First-principles data

| Crystal | Symmetry | Case | Method | Computed E<sub>gap</sub> [eV] |
|---|---|---|---|---|
| GaGeIO6 | P312 | on the lattice of GaPbIO6 | GW (G0W0 from r²SCAN) | 3.51 |